Calculated properties

HfZrTiPd4As4 [#6] by r2SCAN → electrons per atom (filled shells, Hf 5d) 2.9, band centre from the Fermi level (filled shells, Hf 5d) -3.15 eV, electrons per atom (filled shells, Zr 4d) 3.1, band centre from the Fermi level (filled shells, Zr 4d) -2.96 eV, electrons per atom (filled shells, Ti 3d) 2.9, band centre from the Fermi level (filled shells, Ti 3d) -2.20 eV
LaAu2GaGe [#129] by r2SCAN → electrons per atom (filled shells, La 5d) 2.1, band centre from the Fermi level (filled shells, La 5d) -2.57 eV, electrons per atom (filled shells, La 4f) 0.2, band centre from the Fermi level (filled shells, La 4f) -1.94 eV, electrons per atom (filled shells, Au 5d) 9.5, band centre from the Fermi level (filled shells, Au 5d) -5.27 eV
Pt3Bi2S2 [I213] by r2SCAN → electrons per atom (filled shells, Pt 5d) 8.9, band centre from the Fermi level (filled shells, Pt 5d) -3.50 eV, electrons per atom (filled shells, Bi 6s) 1.9, band centre from the Fermi level (filled shells, Bi 6s) -11.30 eV, electrons per atom (filled shells, Bi 6p) 2.8, band centre from the Fermi level (filled shells, Bi 6p) -3.79 eV
CaHf(BO3)2 [#148] by r2SCAN → electrons per atom (filled shells, Hf 5d) 1.6, band centre from the valence band top (filled shells, Hf 5d) -3.53 eV, electrons per atom (filled shells, B 2p) 1.0, band centre from the valence band top (filled shells, B 2p) -4.28 eV, electrons per atom (filled shells, O 2p) 5.0, band centre from the valence band top (filled shells, O 2p) -2.54 eV
Sr2LaMoO6 [P21/c] by r2SCAN+U → electrons per atom (filled shells, La 5d) 1.3, band centre from the valence band top (filled shells, La 5d) -3.75 eV, electrons per atom (filled shells, La 4f) 0.3, band centre from the valence band top (filled shells, La 4f) -2.72 eV, electrons per atom (filled shells, Mo 4d) 3.5, band centre from the valence band top (filled shells, Mo 4d) -4.70 eV
CrPaGe2O8 [#119] by r2SCAN+U → electrons per atom (filled shells, Ge 4s) 0.6, band centre from the valence band top (filled shells, Ge 4s) -7.15 eV, electrons per atom (filled shells, Ge 4p) 0.9, band centre from the valence band top (filled shells, Ge 4p) -4.10 eV, electrons per atom (filled shells, O 2p) 4.9, band centre from the valence band top (filled shells, O 2p) -2.46 eV
PdSnP [#14] by r2SCAN → electrons per atom (filled shells, P 3p) 3.6, band centre from the Fermi level (filled shells, P 3p) -3.55 eV
C5H7CdCl2NO2 [#19] by r2SCAN+rVV10 → electrons per atom (filled shells, N 2p) 2.6, band centre from the valence band top (filled shells, N 2p) -6.79 eV, electrons per atom (filled shells, H 1s) 0.6, band centre from the valence band top (filled shells, H 1s) -5.97 eV, electrons per atom (filled shells, Cd 4d) 10, band centre from the valence band top (filled shells, Cd 4d) -6.25 eV
Ce2BiN [P4/nmm] by r2SCAN+rVV10 → electrons per atom (filled shells, Ce 5d) 1.7, band centre from the Fermi level (filled shells, Ce 5d) -2.80 eV, electrons per atom (filled shells, Ce 4f) 1.2, band centre from the Fermi level (filled shells, Ce 4f) -0.43 eV, electrons per atom (filled shells, Bi 6s) 1.6, band centre from the Fermi level (filled shells, Bi 6s) -10.66 eV
La2NHTe [#119] by r2SCAN → electrons per atom (filled shells, H 1s) 1.1, band centre from the valence band top (filled shells, H 1s) -3.19 eV, electrons per atom (filled shells, Te 5s) 1.7, band centre from the valence band top (filled shells, Te 5s) -10.00 eV, electrons per atom (filled shells, Te 5p) 4.6, band centre from the valence band top (filled shells, Te 5p) -1.58 eV
Ag8TeBr6 [R-3] by r2SCAN+rVV10 → electrons per atom (filled shells, Ag 4d) 9.9, band centre from the valence band top (filled shells, Ag 4d) -3.27 eV, electrons per atom (filled shells, Te 5s) 1.8, band centre from the valence band top (filled shells, Te 5s) -11.18 eV, electrons per atom (filled shells, Te 5p) 4.8, band centre from the valence band top (filled shells, Te 5p) -2.53 eV
NiPt5Te12 [#12] by r2SCAN+rVV10 → electrons per atom (filled shells, Te 5p) 4.1, band centre from the Fermi level (filled shells, Te 5p) -3.67 eV
Hf3Co2Zn [#123] by r2SCAN → electrons per atom (filled shells, Hf 5d) 3.3, band centre from the Fermi level (filled shells, Hf 5d) -2.31 eV, electrons per atom (filled shells, Co 3d) 7.7, band centre from the Fermi level (filled shells, Co 3d) -2.50 eV, electrons per atom (filled shells, Zn 3d) 9.9, band centre from the Fermi level (filled shells, Zn 3d) -7.31 eV
LaUBe26 [F432] by r2SCAN → electrons per atom (filled shells, La 5d) 2.2, band centre from the Fermi level (filled shells, La 5d) -2.55 eV, electrons per atom (filled shells, La 4f) 0.1, band centre from the Fermi level (filled shells, La 4f) -2.08 eV, electrons per atom (filled shells, U 6d) 2.7, band centre from the Fermi level (filled shells, U 6d) -2.77 eV
YNi3Ga2 [#65] by r2SCAN → electrons per atom (filled shells, Ga 4p) 2.5, band centre from the Fermi level (filled shells, Ga 4p) -3.66 eV
CrCu5Ga2 [#123] by r2SCAN → electrons per atom (filled shells, Ga 4p) 2.9, band centre from the Fermi level (filled shells, Ga 4p) -3.78 eV
Ba3Pd2Bi3 [Cmcm] by r2SCAN+rVV10 → electrons per atom (filled shells, Bi 6p) 4.1, band centre from the Fermi level (filled shells, Bi 6p) -2.08 eV
AcS [Fm-3m] by r2SCAN+rVV10 → electrons per atom (filled shells, Ac 6d) 2.1, electrons per atom (filled shells, Ac 5f) 0.4, band centre from the Fermi level (filled shells, Ac 5f) -3.65 eV, electrons per atom (filled shells, S 3p) 4.5, band centre from the Fermi level (filled shells, S 3p) -4.80 eV
C21H16OS [P-1] by r2SCAN+rVV10 → electrons per atom (filled shells, C 2p) 2.8, band centre from the valence band top (filled shells, C 2p) -5.06 eV, electrons per atom (filled shells, H 1s) 0.7, band centre from the valence band top (filled shells, H 1s) -6.06 eV, electrons per atom (filled shells, O 2p) 4.1, band centre from the valence band top (filled shells, O 2p) -5.86 eV
Cm6TeO12 [#148] by r2SCAN → electrons per atom (filled shells, Cm 6d) 1.2, band centre from the valence band top (filled shells, Cm 6d) -3.56 eV, electrons per atom (filled shells, Cm 5f) 7.1, band centre from the valence band top (filled shells, Cm 5f) -1.24 eV, electrons per atom (filled shells, Te 5s) 0.8, band centre from the valence band top (filled shells, Te 5s) -10.45 eV
KC3O5N4H [P-1] by r2SCAN → electrons per atom (filled shells, N 2p) 2.7, band centre from the valence band top (filled shells, N 2p) -4.99 eV, electrons per atom (filled shells, H 1s) 0.7, band centre from the valence band top (filled shells, H 1s) -7.23 eV
Co4In [#87] by r2SCAN → electrons per atom (filled shells, Co 3d) 7.8, band centre from the Fermi level (filled shells, Co 3d) -2.54 eV, electrons per atom (filled shells, In 5s) 1.3, band centre from the Fermi level (filled shells, In 5s) -7.13 eV, electrons per atom (filled shells, In 5p) 2.8, band centre from the Fermi level (filled shells, In 5p) -4.01 eV
Al10Ge2O19 [#36] by r2SCAN → electrons per atom (filled shells, Al 3p) 0.7, band centre from the valence band top (filled shells, Al 3p) -4.34 eV, electrons per atom (filled shells, Ge 4s) 0.6, band centre from the valence band top (filled shells, Ge 4s) -9.09 eV, electrons per atom (filled shells, Ge 4p) 1.0, band centre from the valence band top (filled shells, Ge 4p) -6.01 eV
Fr3InAs2 [#72] by r2SCAN+rVV10 → electrons per atom (filled shells, In 5s) 1.1, band centre from the valence band top (filled shells, In 5s) -5.15 eV, electrons per atom (filled shells, In 5p) 1.8, electrons per atom (filled shells, As 4s) 1.7, band centre from the valence band top (filled shells, As 4s) -9.43 eV, electrons per atom (filled shells, As 4p) 4.3
TlFeMo2O8 [#62] by r2SCAN+U → electrons per atom (filled shells, Tl 6s) 1.9, band centre from the valence band top (filled shells, Tl 6s) -1.91 eV, electrons per atom (filled shells, Tl 6p) 0.4, band centre from the valence band top (filled shells, Tl 6p) -2.42 eV, electrons per atom (filled shells, Fe 3d) 5.5, band centre from the valence band top (filled shells, Fe 3d) -5.51 eV
ScNi3Ga2 [#191] by r2SCAN → electrons per atom (filled shells, Ga 4p) 2.6, band centre from the Fermi level (filled shells, Ga 4p) -3.84 eV
K3(B12H12)Cl [#166] by r2SCAN → electrons per atom (filled shells, K 3p) 6.0, band centre from the valence band top (filled shells, K 3p) -11.90 eV, electrons per atom (filled shells, B 2p) 2.5, electrons per atom (filled shells, H 1s) 1.0, band centre from the valence band top (filled shells, H 1s) -2.92 eV, electrons per atom (filled shells, Cl 3p) 5.8
HgZnTe2 [Pmn21] by r2SCAN+rVV10 → electrons per atom (filled shells, Hg 5d) 10, band centre from the valence band top (filled shells, Hg 5d) -7.11 eV, electrons per atom (filled shells, Zn 3d) 10, band centre from the valence band top (filled shells, Zn 3d) -7.28 eV, electrons per atom (filled shells, Te 5s) 1.9, band centre from the valence band top (filled shells, Te 5s) -11.45 eV
C16H30Al2N2O2 [#2] by r2SCAN+rVV10 → electrons per atom (filled shells, C 2p) 3.0, band centre from the valence band top (filled shells, C 2p) -4.58 eV, electrons per atom (filled shells, O 2p) 4.8, band centre from the valence band top (filled shells, O 2p) -4.48 eV
La3Ag2Si4 [#12] by r2SCAN → electrons per atom (filled shells, La 5d) 2.2, band centre from the Fermi level (filled shells, La 5d) -2.27 eV, electrons per atom (filled shells, La 4f) 0.2, band centre from the Fermi level (filled shells, La 4f) -1.85 eV, electrons per atom (filled shells, Ag 4d) 9.7, band centre from the Fermi level (filled shells, Ag 4d) -5.61 eV
Ti5InGa2 [I4/mcm] by r2SCAN → electrons per atom (filled shells, Ti 3d) 2.9, band centre from the Fermi level (filled shells, Ti 3d) -1.24 eV, electrons per atom (filled shells, In 5s) 1.2, band centre from the Fermi level (filled shells, In 5s) -6.21 eV, electrons per atom (filled shells, In 5p) 2.7, band centre from the Fermi level (filled shells, In 5p) -2.21 eV
ScMgCu4In2 [#123] by r2SCAN → electrons per atom (filled shells, In 5p) 3.1, band centre from the Fermi level (filled shells, In 5p) -3.14 eV